## BaAuNpTe3 [Cmcm]
r2SCAN+rVV10 results
volume: 32.5 A^3/atom

## LaPt2In [Amm2]
DFT (r2SCAN) results
volume: 22.1 A^3/atom